First-principles data

Compound	Space group	Theory	Result	experiment
tetragonal Sm₂MoSiO₈	No. 119	a learned potential, at 300 K with vibrations, on a structure that the potential relaxed and DFT didn't	volume at 300 K from a machine-learned potential including vibrational effects 13.87 Å^3/atom	-
triclinic RbVSe₂	No. 2	r2SCAN+rVV10	magnetic moment per atom 0.0 μB/atom	-
hexagonal Ba₂ZnWO₆ (barium zinc tungstate)	No. 186	r2SCAN meta-GGA	mass density 7.35 g/cm^3; decomposition energy (negative if stable) 39 meV per atom; cohesive energy 5.72 eV/atom	-
samarium monoaluminate perovskite	-	DFT (PBE)	mass density 6.96 g/cm^3; decomposition energy (negative if stable) -5 meV per atom	density 7.18 g/cm³ (perovskite)